With r²SCAN, we obtain for Ge₂Ni₂ScSi [I4/mmm, #139] a density of 6.19 g/cm³, an energy above competing phases of 45 meV/atom, a cohesive energy of 4.86 eV/atom and a states at Fermi level of 0.46 per eV per atom.

Calculations on CuPo₄Zn₃ [P4̄3m, #215] with r²SCAN+rVV10 yield a net magnetic moment of 0.00 μB per atom.

With DD-r²SCANH with spin-orbit coupling, we obtain for LiBiO2 [C2/c] a calculated band gap of 2.94 eV.

With r²SCAN, we obtain for B₆Ga₅O₁₈Sc [P3̄, #147] a calculated band gap of 5.07 eV.

Calculations on ZrPt [Pmma] with r²SCAN+rVV10 yield a density of 13.21 g/cm³, an energy above competing phases of 146 meV/atom, a cohesive energy of 7.09 eV/atom and a states at Fermi level of 0.71 per eV per atom.

With PBEsol, we obtain for GaNdZn [P6₃mc, #186] (remark: 4f moments left out) a net magnetic moment of 0.00 μB per atom.

Calculations on AlRhSi [Pnma, #62] with r²SCAN yield a density of 6.07 g/cm³, an energy above competing phases of 137 meV/atom, a cohesive energy of 5.21 eV/atom and a states at Fermi level of 0.41 per eV per atom.

With Quantum ESPRESSO (PBE, equivalent core), we obtain for the H–Si–O–Si–OH dimer configuration under +1.5% strain a O 1s shift of 0.26 eV and a Si 2p shift of the left atom of 1.21 eV.

Calculations on CsNi₂P₂ [I4/mmm, #139] with PBE yield a volume of 21.4 Å³ per atom.

With PET-MAD, by classical dynamics, we obtain for Cu₅KS₃ [Pmma, #51] (element: Cu, temperature: 600, vacancies: 0) (remark: an upper limit) a log10 of Cu's ionic conductivity (or its upper limit) at 600 K in the perfect crystal, in dynamics under a universal potential of -1.73 S/cm.

Calculations on AcS [Fm3̄m, #225] with r²SCAN yield a density of 7.59 g/cm³, an energy above competing phases of -96 meV/atom, a cohesive energy of 5.54 eV/atom and a states at Fermi level of 0.53 per eV per atom.

With PET-OMat, on slabs that it relaxed and DFT didn't, we obtain for Ti2InB2 [P-6m2] (face: (0 0 1)) a mean surface energy of the equilibrium shape, from slabs that a learned potential alone relaxed of 1.71 J/m², a share of the equilibrium shape on its main form of face, from slabs that a learned potential alone relaxed of 32 %, a flatness of the equilibrium shape, from slabs that a learned potential alone relaxed of 1.5, an elongation of the equilibrium shape, from slabs that a learned potential alone relaxed of 1, a sphericity of the equilibrium shape, from slabs that a learned potential alone relaxed of 0.92 and a share of the equilibrium shape on {001}, from slabs that a learned potential alone relaxed of 32 %.

Calculations on antifluorite dilithium polonide with r²SCAN yield a density of 4.90 g/cm³, an energy above competing phases of -229 meV/atom and a cohesive energy of 2.78 eV/atom.

Calculations on GaP with 1.2×10¹⁵ cm⁻³ Mg at +0.52% strain with VASP (PBEsol) (remark: the next with an even envelope) yield a splitting to the next level of 27.2 meV.

Calculations on C₆Cs [R3̄m, #166] with r²SCAN+rVV10 yield a density of 3.62 g/cm³, an energy above competing phases of -7 meV/atom, a cohesive energy of 6.81 eV/atom and a states at Fermi level of 0.22 per eV per atom.

With r²SCAN, we obtain for Co₂IY₂ [Cmmm, #65] a volume of 23.3 Å³ per atom.

Calculations on Pd₅Y₃ [Cmcm, #63] with r²SCAN yield a density of 8.44 g/cm³, an energy above competing phases of -12 meV/atom, a cohesive energy of 5.04 eV/atom and a states at Fermi level of 0.35 per eV per atom.

With r²SCAN, we obtain for TiTaMoB6 [R3m] a calculated band gap of 0.00 eV.

Calculations on [Zn(TiF₆)(pyrazine)2]_n (ε = +2%) with r²SCAN-D4 yield a binding of CO2 of 52.7 kJ/mol, a binding of C2H2 of 54.0 kJ/mol and a binding of Xe of 31.8 kJ/mol.

Calculations on Al₂Sr [Imma, #74] with PBE yield a formation energy of -0.26 eV per atom.

Experimentally, ScAlO3 (perovskite, Pnma) has a density of 4.28 g/cm³. Calculations on ScAlO3 [P63/mmc] with r²SCAN yield a density of 3.85 g/cm³, an energy above competing phases of 23 meV/atom and a cohesive energy of 6.79 eV/atom.

With HSE06, we obtain for Ba₂CO₄ [Fmm2, #42] a calculated band gap of 3.85 eV.

With HSE (33% exact exchange) defect and phase energies with PBEsol corrections in mass action, we obtain for a crystal of GaAs with zinc doping of 10^17.4 per cm³, thermally annealed at 400 °C following 700 °C growth at anion share 0.38 under hydrogen at 10^−1 bar (remark: in holes, at the solubility limit) a log10 of the doping limit per cm³ of 19.62.

With r²SCAN, we obtain for CaICl (calcium chloride iodide) [P4/nmm, #129] a net magnetic moment of 0.00 μB per atom.

Calculations on CsCl-type MgPd [Pm3̄m, #221] with r²SCAN yield a net magnetic moment of 0.00 μB per atom.

With r²SCAN, we obtain for In₃N₃Zr₄ [R3̄m, #166] a density of 7.52 g/cm³, a cohesive energy of 5.68 eV/atom and a states at Fermi level of 0.27 per eV per atom.

With HSE06, we obtain for BaGeO₆Te [P312, #149] a calculated least direct gap of 5.25 eV.

With our DFT code (PBEsol), we obtain for SiC: 4H-SiC with 2 C added and 1 Si removed, structure 940ae6 an energy from the start of -0.62 eV.

With optB86b-vdW, we obtain for GaS₃Tl₃ [P1̄, #2] a net magnetic moment of 0.00 μB per atom.

Calculations on a crystal of GaSb with zinc doping of 10^19.35 per cm³, thermally annealed at 450 °C following 690 °C growth at anion share 0.72 under hydrogen at 10^−2 bar with HSE (33% exact exchange) with PBEsol spin-orbit shift yield an acceptor level of 0.0106 eV.

With r²SCAN, we obtain for DyAlO₃ (dysprosium orthoaluminate) [Imma, #74] a volume of 10.1 Å³ per atom.

With our DFT code (PBEsol), we obtain for Ge: germanium with 2 C added and 3 Ge removed, structure 9fa0d1 an energy from the start of -0.18 eV.